Computed values

r2SCAN+D3(BJ) gives the neutral barium self-interstitial in Ba1 O6 Pb1 Sn2 (space group #25) (40-atom supercell, elemental reference states) (remark: doubtful: it includes the strain energy of another functional's geometry) a defect formation energy of 5.03 eV.